Computed values

We ran DFT-PBEsol on a film, in (101) orientation, of LaY2Sc2 (approximately 12 Å thick, indexed in the ordered unit cell, with Hf on the outermost Sc sites) and found that its average nearest-neighbour interatomic distance is 3.154 Å, its separation of the outermost nuclei along the surface normal is 10.67 Å and its shortest interatomic distance between a substituted site and the remainder of the film is 2.999 Å.

When a neutral N_i center in trigonal Cr2NbMoN4 (P3m1) (32-atom cell, chemical potentials of the pure elements) is calculated with PET-OMat-S (machine-learned potential), the defect formation energy is 2.30 eV.

When hexagonal Sc3IrGa5(10-10) (P-62m) (22.8 Å slab) is calculated with DFT-PBEsol, the electronic DOS in a window of about ±0.2 eV centered on the Fermi energy is 0.520 states/eV per atom.

When a film, in (100) orientation, of LaAg2Zn2 (approximately 8 Å thick, indexed in the ordered unit cell, with Hg on the outermost Ag sites) is calculated with DFT (LDA), the work function is 3.94 eV.

We ran GW (G0W0 from HSE06) on a neutral O_i center in orthorhombic YTiNO2 (I212121) (supercell of 40 atoms) and found that its theoretical largest Eg near the Fermi energy is 2.312 eV and its theoretical occupied-unoccupied gap is 2.312 eV.

We ran DFT-HSE06 on a Bi_Ga center in tetragonal Ga2Se2Te (I41md) (1 in every 16 substituted) and found that its substitution energy E_sub is 1.76 eV.

We ran PET-OMAD-S (machine-learned potential) on monoclinic Rb2K2AuBr2Cl (P2/m) and found that its B0 is 13 GPa.

We ran EAM (force field) on the (110) surface of Ti4FePd3 (P4/mmm) (6.0 Å film) and found that its specific surface energy is 1.57 J m-2.

We ran DFT-r2SCAN on Ta3GeN (Cmcm) and found that its electronic DOS in a window of about ±0.4 eV centered on the Fermi energy is 0.400 states/eV per atom.

When rhombohedral TiCo2Al2 (R3m) is calculated with EAM (force field) (remark: doubtful: it relaxed to a cell whose proportions differ from the given one's by over 8%; without LO-TO splitting), the highest-frequency Γ mode without LO–TO splitting is 298 1/cm.

We ran DFT (LDA) on an In_Ga center (site 3 of 3) in monoclinic ordered Ga0.5Al0.5P (C2) (1 in every 9 substituted) (remark: doubtful: it includes the strain energy of another functional's geometry) and found that its substitution energy E_sub is 0.43 eV.

When Zn2SeO3 (Pn-3m) is calculated with DFT-PBEsol, the average volume per atom is 12.3 Å3/atom.

When rhombohedral TaMoN(11-20) (R3m) (5.9 Å slab) is calculated with BEEF-vdW, the theoretical E_gap is 0.00 eV.

We ran DFT-HSE06 on Si substituting for O in scheelite-type BaMoO4 (I41/a) (1 in 16) and found that its theoretical largest Eg near the Fermi energy is 2.512 eV and its theoretical occupied-unoccupied gap is 1.802 eV. In experiments on undoped BaMoO4 (scheelite, I41/a), the optical gap is 4.47 eV (powder, ball-milled 30 min at 850 rpm, crystallite size 27 nm, UV-Vis absorption).

We ran SG4 on the (010) surface of NbNiGe (Pnma) (7.5 Å film) and found that its work function is 4.43 eV.

We ran DFT (LDA) on Sn substituting for Ga (site 2 of 3) in La2CuGa4Al3 (C222) (1 in 12) and found that its electronic DOS in a window of about ±0.4 eV centered on the Fermi energy is 0.330 states/eV per atom.

When a neutral V_Ag center in rhombohedral Sc4Au2AgGa (R-3m) (supercell of 32 atoms) is calculated with DFT-PBEsol, the electronic DOS in a window of about ±0.4 eV centered on the Fermi energy is 0.933 states/eV per atom.

When the (10-10) surface of La3BiSe2 (P-3m1) (11.4 Å film) is calculated with SCAN+rVV10 (remark: doubtful: it includes the strain energy of another functional's geometry), the specific surface energy is 1.10 J m-2.

We ran DFT-PBEsol on a neutral Vac_Se center (next to 2 Hf and 1 V) in a sheet of HfTiV2Se8 (supercell of 36 atoms) (remark: doubtful) and found that its work function is 5.11 eV.

When a Li_In center in φ-AgIn2 (I4/mcm) (1 in every 16 substituted) is calculated with r2SCAN+rVV10, the electronic DOS in a window of about ±0.4 eV centered on the Fermi energy is 0.361 states/eV per atom.

When rhombohedral Cd2Zn2S3Se(11-20) (R3m) (4.0 Å slab) is calculated with DFT-r2SCAN, the electron affinity (EA) is 3.54 eV.

We ran DFT-r2SCAN on an Al_Si center (site 1 of 4) in orthorhombic Si2CGe (Pmc21) (1 in every 16 substituted) and found that its electronic DOS in a window of about ±0.4 eV centered on the Fermi energy is 0.098 states/eV per atom.

We ran OFR2 on the (100) surface of Pd4Au7 (P-1) (9.6 Å film) (remark: doubtful: it includes the strain energy of another functional's geometry) and found that its specific surface energy is 1.53 J m-2.

We ran DFT-PBEsol on orthorhombic BaMg2Au(001) (Cmcm) (4.2 Å slab) and found that its specific surface energy is 0.74 J m-2.

We ran HSE12s on orthorhombic Ti2ZnAl3(100) (Cmmm) (7.7 Å slab) and found that its theoretical E_gap is 0.00 eV.

We ran PET-OMat-S (machine-learned potential) on a neutral V_Pt center (next to 4 Ga and 8 Pt) in tetragonal TaPt6Ga (P4/mmm) (32-atom cell, chemical potentials of the pure elements) and found that its defect formation energy is 1.23 eV.

When orthorhombic RhPt3In(001) (Cmcm) (5.9 Å slab) is calculated with DFT-HSE06, the theoretical E_gap is 0.00 eV.

When a neutral V_Pd center (11-fold site) in hexagonal SrCaPd4In2 (P-6m2) (32-atom cell, chemical potentials of the pure elements) is calculated with SevenNet-l3i5 (machine-learned potential), the defect formation energy is 0.99 eV.

When a film, in (001) orientation, of ZrAg4 (t_film ≈ 14 Å, surface ∥ parent {110}_cubic) is calculated with DFT-HSE06, the theoretical E_gap is 0.00 eV.

We ran OFR2 on ZrTi3Se8 (P-3m1) (remark: doubtful: it includes the strain energy of another functional's geometry) and found that its formation enthalpy is -1.28 eV per atom.

When a film, in (001) orientation, of Al5Se8 (roughly 10 Å in thickness, outermost Se sites occupied by Te) is calculated with DFT-HSE06 (remark: doubtful), the work function is 5.68 eV.

When a neutral O_i center in monoclinic HgZn2SSe2 (Pm) (supercell of 24 atoms) is calculated with DFT-HSE06, the theoretical largest Eg near the Fermi energy is 1.819 eV and the theoretical occupied-unoccupied gap is 1.819 eV.